Computed values

Formula & System & Functional & Remark & Smallest eigenvalue of the static dielectric tensor & Principal static dielectric constant ε2 (ε1 ≤ ε2 ≤ ε3) & Static dielectric constant κ along the highest-permittivity principal axis \\
\hline
rutile-type TiO₂ with 1 substitutional Ca on the Ti sublattice and 1 vacancy on the O sublattice per 8-formula-unit cell & lowest arrangement found, stress-free, space group Cm, the ideal rutile cell's axes a ≤ b, single domain at 0 K and fixed strain & r²SCAN+rVV10 with PBEsol's Born charges and ε∞ & this method missed its lab check; undoped rutile TiO2 comes out much too soft & 16.0 & 33.1 & 47.9 \\
(110) rs-SrO/rs-BaO SL & 3 and 1 cation planes in turn, stress-free, space group Pmmm, pseudocubic axes a ≤ b, single domain at 0 K and fixed strain & DFT-LDA & not checked against measurements & 28.3 & 30.9 & 57.8 \\
(111) superlattice composed of the perovskites SrTiO₃ and LaAlO₃ & 2 and 2 cation planes in turn, stress-free, space group P1, pseudocubic axes a ≤ b ≤ c, single domain at 0 K and fixed strain & DFT-LDA & the same calculation in r2SCAN+rVV10 missed its lab check; functionals give different space groups; the cell is polar, so this may be a frozen ferroelectric's response; omits the quantum motion that keeps real SrTiO3 non-polar & 39.4 & 41.3 & 42.6 \\
rutile-type TiO₂ with 2 substitutional Y on the Ti sublattice and 1 vacancy on the O sublattice per 8-formula-unit cell & lowest arrangement found, (001) film at -2% biaxial strain, space group Imm2, the ideal rutile cell's axes a ≤ b, single domain at 0 K and fixed strain & DFT (PBEsol) & the same calculation in r2SCAN+rVV10 missed its lab check; undoped rutile TiO2 comes out much too soft & 14.3 & 54.3 & 57.7 \\
rock-salt MgO with 4 Be for Mg in 16 formula units & one quasi-random cell, (111) film clamped to the lattice of VN, space group P1, pseudocubic axes a ≤ b ≤ c, single domain at 0 K and fixed strain & DFT-LDA & the same calculation in r2SCAN+rVV10 missed its lab check; for one orientation of the dopants; r2SCAN+rVV10 misses the rise in permittivity seen in real (Be,Mg)O films & 8.67 & 10.1 & 10.8 \\
TiO₂ in the rutile structure with Sn occupying 3 of the Ti sites in 8 formula units & one quasi-random cell, stress-free, space group Imm2, the ideal rutile cell's axes a ≤ b, single domain at 0 K and fixed strain & r²SCAN+rVV10 with PBEsol's Born charges and ε∞ & this method missed its lab check; functionals give different space groups; the cell is polar, so this may be a frozen ferroelectric's response; undoped rutile TiO2 comes out much too soft & 45.4 & 51.7 & 53.6 \\
perovskite-type SrSnO₃ & (111) film at -2% biaxial strain, space group P21/c, pseudocubic axes a ≤ b ≤ c, single domain at 0 K and fixed strain & DFT (PBEsol) & not checked against measurements & 14.4 & 15.4 & 16.8 \\
8-formula-unit BaTiO₃ perovskite supercell with 4 Sn substituted for Ti & one quasi-random cell, stress-free, space group Cc, pseudocubic axes a ≤ b ≤ c, single domain at 0 K and fixed strain & DFT (PBEsol) & the same calculation in r2SCAN+rVV10 missed its lab check; the cell is polar, so this may be a frozen ferroelectric's response & 29.6 & 30.8 & 33.3 \\
rutile-type TiO₂ with 2 substitutional Y on the Ti sublattice and 1 vacancy on the O sublattice per 8-formula-unit cell & lowest arrangement found, (101) film clamped to the lattice of SnO2, space group P1, the ideal rutile cell's axes, single domain at 0 K and fixed strain & r²SCAN+rVV10 with PBEsol's Born charges and ε∞ & this method missed its lab check; undoped rutile TiO2 comes out much too soft & 13.6 & 43.9 & 47.0 \\
perovskite BaTiO3 with 2 Sn for Ti in 8 formula units & one quasi-random cell, stress-free, space group Cm, pseudocubic axes a ≤ b ≤ c, single domain at 0 K and fixed strain & r²SCAN+rVV10 with PBEsol's Born charges and ε∞ & this method missed its lab check; the cell is polar, so this may be a frozen ferroelectric's response & 23.0 & 38.8 & 41.1 \\
rutile TiO2 with 4 interstitial H and 1 Ti vacancy in 16 formula units & lowest arrangement found, stress-free, space group Cm, the ideal rutile cell's axes a ≤ b, single domain at 0 K and fixed strain & DFT (PBEsol) & the same calculation in r2SCAN+rVV10 missed its lab check; a very soft mode makes the permittivity uncertain along one axis; functionals disagree over twofold along one direction; functionals disagree on whether it's polar; the cell is polar, so this may be a frozen ferroelectric's response; undoped rutile TiO2 comes out much too soft & 145 & 188 & 1070 \\
rutile TiO2 with 1 La for Ti and 1 Sb for Ti in 8 formula units & lowest arrangement found, stress-free, space group C2, the ideal rutile cell's axes a ≤ b, single domain at 0 K and fixed strain & DFT-LDA & the same calculation in r2SCAN+rVV10 missed its lab check; the rutile cell is partly reconstructed; functionals give different forms of the rutile cell; the cell is polar, so this may be a frozen ferroelectric's response; undoped rutile TiO2 comes out much too soft & 22.7 & 38.2 & 72.1 \\
perovskite-type PbHfO₃ & stress-free, space group R3c, pseudocubic axes a ≤ b ≤ c, single domain at 0 K and fixed strain & DFT-LDA & not checked against measurements; the cell is polar, so this may be a frozen ferroelectric's response & 48.2 & 79.1 & 79.8 \\
superlattice of alternating rutile TiO₂ and ZrO₂ layers in the (001) orientation & 1 and 3 cation planes in turn, stress-free, space group Cmmm, the ideal rutile cell's axes a ≤ b, single domain at 0 K and fixed strain & DFT (PBEsol) & the same calculation in r2SCAN+rVV10 missed its lab check; undoped rutile TiO2 comes out much too soft & 69.2 & 71.9 & 91.2 \\
a (101) superlattice of rutile TiO2 and SiO2 & 1 and 3 cation planes in turn, stress-free, space group P21, the ideal rutile cell's axes, single domain at 0 K and fixed strain & r²SCAN+rVV10 with PBEsol's Born charges and ε∞ & this method missed its lab check; functionals disagree on how polar it is; the cell is polar, so this may be a frozen ferroelectric's response; undoped rutile TiO2 comes out much too soft & 15.0 & 76.7 & 374 \\
rutile TiO₂ with 1 Ti replaced by Bi and 1 O by F in a supercell of 8 formula units & lowest arrangement found, stress-free, space group Cm, the ideal rutile cell's axes a ≤ b, single domain at 0 K and fixed strain & DFT (PBEsol) & the same calculation in r2SCAN+rVV10 missed its lab check; undoped rutile TiO2 comes out much too soft & 23.8 & 60.0 & 60.3 \\
superlattice of alternating rutile TiO₂ and SiO₂ layers in the (100) orientation & 3 and 1 cation planes in turn, stress-free, space group P2/m, the ideal rutile cell's axes, single domain at 0 K and fixed strain & r²SCAN+rVV10 with PBEsol's Born charges and ε∞ & this method missed its lab check; undoped rutile TiO2 comes out much too soft & 32.7 & 66.1 & 149 \\
rutile TiO₂ with 2 Ti replaced by La and 2 O by Cl in a supercell of 8 formula units & lowest arrangement found, stress-free, space group P1, the ideal rutile cell's axes a ≤ b, single domain at 0 K and fixed strain & r²SCAN+rVV10 with PBEsol's Born charges and ε∞ & this method missed its lab check; the rutile cell is probably only metastable; the rutile cell is partly reconstructed; a very soft mode makes the permittivity uncertain along one axis; undoped rutile TiO2 comes out much too soft & 11.7 & 23.3 & 50.4 \\
rutile TiO2 with 2 Hf for Ti in 8 formula units & one quasi-random cell, stress-free, space group P1, the ideal rutile cell's axes a ≤ b, single domain at 0 K and fixed strain & r²SCAN+rVV10 with PBEsol's Born charges and ε∞ & this method missed its lab check; the cell is polar, so this may be a frozen ferroelectric's response; undoped rutile TiO2 comes out much too soft & 88.7 & 90.7 & 111 \\
(110) superlattice composed of the perovskites SrTiO₃ and CaHfO₃ & 1 and 1 cation planes in turn, stress-free, space group Ccc2, pseudocubic axes a ≤ b, single domain at 0 K and fixed strain & DFT (PBEsol) & the same calculation in r2SCAN+rVV10 missed its lab check; the cell is polar, so this may be a frozen ferroelectric's response; omits the quantum motion that keeps real SrTiO3 non-polar & 23.1 & 41.1 & 47.1 \\
perovskite GdScO3 & (001) film at -3% biaxial strain, space group P21/m, pseudocubic axes a ≤ b, single domain at 0 K and fixed strain & DFT-LDA & not checked against measurements & 18.5 & 28.2 & 30.8 \\
anatase (TiO₂)_8 containing 5 substitutional Ge at Ti positions & one quasi-random cell, stress-free, space group P2, the ideal anatase cell's axes a ≤ b, single domain at 0 K and fixed strain & DFT (PBEsol) & the same calculation in r2SCAN+rVV10 missed its lab check & 13.2 & 19.0 & 20.8 \\
12-formula-unit anatase TiO₂ cell containing 2 La_Ti and 1 oxygen vacancy (V_O) & lowest arrangement found, stress-free, space group P1, the ideal anatase cell's axes a ≤ b, single domain at 0 K and fixed strain & DFT-LDA & the same calculation in r2SCAN+rVV10 missed its lab check; the anatase cell is partly reconstructed & 21.2 & 25.8 & 28.9 \\
perovskite SrTiO₃:La,Al (1 La_Sr + 1 Al_Ti per 4 f.u.) & lowest arrangement found, (001) film at +3% biaxial strain, space group P1, pseudocubic axes a ≤ b, single domain at 0 K and fixed strain & DFT (PBEsol) & the same calculation in r2SCAN+rVV10 missed its lab check; for one orientation of the dopants; the cell is polar, so this may be a frozen ferroelectric's response; omits the quantum motion that keeps real SrTiO3 non-polar & 45.7 & 73.5 & 89.5 \\
8-formula-unit SrTiO₃ perovskite supercell with 3 Hf substituted for Ti & one quasi-random cell, stress-free, space group P1, pseudocubic axes a ≤ b ≤ c, single domain at 0 K and fixed strain & r²SCAN+rVV10 with PBEsol's Born charges and ε∞ & this method missed its lab check; the cell is polar, so this may be a frozen ferroelectric's response; omits the quantum motion that keeps real SrTiO3 non-polar & 52.6 & 68.5 & 85.2 \\
(001) rs-MgO/rs-BeO SL & 3 and 1 cation planes in turn, stress-free, space group P21, pseudocubic axes a ≤ b, single domain at 0 K and fixed strain & DFT (PBEsol) & not checked against measurements; functionals disagree over twofold along one direction; functionals give different space groups; r2SCAN+rVV10 misses the rise in permittivity seen in real (Be,Mg)O films & 9.77 & 10.2 & 18.1 \\
perovskite-type CaTiO₃ co-doped on the Ti sublattice with 1 Sc and 1 Nb per 8 formula units & lowest arrangement found, stress-free, space group P1, pseudocubic axes a ≤ b ≤ c, single domain at 0 K and fixed strain & r²SCAN+rVV10 with PBEsol's Born charges and ε∞ & this method missed its lab check; a very soft mode makes the permittivity uncertain along one axis; the cell is polar, so this may be a frozen ferroelectric's response; r2SCAN+rVV10 overestimates undoped CaTiO3's permittivity & 106 & 246 & 411 \\
TiO₂ in the rutile structure with Zr occupying 3 of the Ti sites in 8 formula units & one quasi-random cell, stress-free, space group Cm, the ideal rutile cell's axes a ≤ b, single domain at 0 K and fixed strain & DFT (PBEsol) & the same calculation in r2SCAN+rVV10 missed its lab check; the cell is polar, so this may be a frozen ferroelectric's response; undoped rutile TiO2 comes out much too soft & 51.9 & 83.7 & 98.6 \\
anatase cell of 8 TiO₂ units with 2 Ga and 2 Sb occupying Ti positions & lowest arrangement found, stress-free, space group P2, the ideal anatase cell's axes a ≤ b, single domain at 0 K and fixed strain & DFT-LDA & the same calculation in r2SCAN+rVV10 missed its lab check & 13.5 & 18.3 & 25.0 \\
RP-structured Ca₂SnO₄ & stress-free, space group Pbca, the ideal Ruddlesden-Popper cell's axes a ≤ b, single domain at 0 K and fixed strain & r²SCAN+rVV10 with PBEsol's Born charges and ε∞ & - & 10.9 & 12.6 & 13.5 \\
anatase TiO2 with 1 Sr for Ti and 2 interstitial H in 16 formula units & lowest arrangement found, stress-free, space group C2, the ideal anatase cell's axes a ≤ b, single domain at 0 K and fixed strain & DFT (PBEsol) & the same calculation in r2SCAN+rVV10 missed its lab check & 28.2 & 44.8 & 47.5 \\
rutile phase of TiO₂ & (110) film strained 25% of the way to the lattice of IrO2, space group P42/mnm, the ideal rutile cell's axes a ≤ b, single domain at 0 K and fixed strain & DFT-LDA & the same calculation in r2SCAN+rVV10 missed its lab check; functionals disagree on whether it's polar; undoped rutile TiO2 comes out much too soft & 285 & 296 & 1430 \\